DFT results

| crystal | method | d_min(Mo–Si), adsorbate Mo to surface Si [Å] | d_min(C–Si), adsorbate C to surface Si [Å] | d_min(N–Si), adsorbate N to surface Si [Å] | d_max(Mo-N) within the adsorbate [Å] | d_max(C-N) within the adsorbate [Å] |
|---|---|---|---|---|---|---|
| Mo(CH3NCH2)(N(CH3)2)3 adsorbed on Si-terminated tetragonal MoSi2(112) | rev-vdW-DF2 | 2.55 | 1.95 | 1.84 | 2.44 | 1.48 |